cubic GaIrCu₂ (space group F4̄3m, No. 216) / r2SCAN / states at Fermi level with spin-orbit coupling: 0.36 per eV per atom
tetragonal PdRh₃Sr₂Ge₄ (space group P4̄m2, No. 115) / r2SCAN / volume: 19 Å³ per atom
Pt3TeS8 (space group R-3m) / r²SCAN+rVV10 / nearest neighbours (Pt–S): 2.40 Å / nearest neighbours (Te–S): 2.63 Å
cubic GaAgRb₂F₆ (space group Fm3̄m, No. 225) / HSE06 / calculated band gap: 4.5 eV